Formula, System, Theory, "Nearest-neighbour Cl–Ga distance, charge state +1 [Å]", "Nearest-neighbour Cl–Ga distance, charge state -1 [Å]"
cubic GaSb, Cl_i, HSE06, 2.29, 2.59